Computed values

1. cubic copper (Cu) (space group Fm-3m, #225), Co-S complex formed by replacing two Cu atoms with one Co and one S, 108-site supercell, 2.36 Å apart, on lattice sites 2.53 Å apart, sharing 4 host neighbours: r²SCAN (remark: this method missed its lab check on indium's pairs in Cu and Ag; a lower filling of the d orbitals may be missing) binding energy (positive for attraction) 0.027 eV
2. hexagonal ruthenium (Ru) (space group P6<sub>3</sub>/mmc, #194), Ni_Ru-O_i pair, 96-site supercell, 3.11 Å apart, sharing 2 host neighbours, O beside 4 Ru: RPBE on rescaled r²SCAN geometries (remark: not checked against measurements) binding energy (positive for attraction) 0.073 eV
3. one Si atom on free-standing graphene with a single C vacancy whose 3 rim atoms are replaced by N: r²SCAN+rVV10 (remark: barely checked against measurements) E(host) + E(free atom) − E(host + atom) at the lowest-energy site 6.75 eV, energy of the most stable site referenced to the pristine-sheet adatom -6.18 eV
4. Mo (space group Im-3m), H-O pair (interstitial H and interstitial O), 108-site supercell, 2.29 Å apart, sharing 1 host neighbour, H beside 4 Mo, O beside 4 Mo: RPBE on rescaled r²SCAN geometries (remark: not checked against measurements) binding energy (positive for attraction) 0.211 eV
5. cubic rhodium (Rh) (space group Fm-3m, #225), substitutional Ti-Ti pair on Rh sites, 108-site supercell: r²SCAN (remark: this method missed its lab check on indium's pairs in Cu and Ag; the interaction reaches far, so further shells and periodic images may matter) maximum binding energy among the configurations examined (attraction positive) -0.071 eV